Calculated properties

According to r2SCAN+SOC, magnesium indium chromium fluoride (MgIn2CrF6) (I4/mmm, #139) has a MAE density of -0.45 MJ/m³, a magnetocrystalline energy of -0.40 meV per magnetic atom and a spin magnetisation of 0.33 T. At the r²SCAN level, AgSbO3 (C2/m, #12) shows an elastic constant C46 of -1.4 GPa.